1. LaNi2Ga in P63/mmc, (10-10) surface, 3.6 Å film: HSEsol (remark: doubtful: it includes the strain energy of another functional's geometry) surface energy γ 1.64 J/m^2
2. hexagonal Sr2NiZn2P3 in No. 194, zirconium replacing strontium, 1/12 substitution: r2SCAN+rVV10 (remark: doubtful) spin polarization near EF -10.71 %, total spin magnetic moment of the cell 0.606 μ_B, maximum local spin moment 0.168 μ_B